Simulation summary

PBEsol+U predicts that KSmSe2 [R-3m, rhombohedral] (P = 1.5 GPa) has a calculated band gap of 0.00 eV.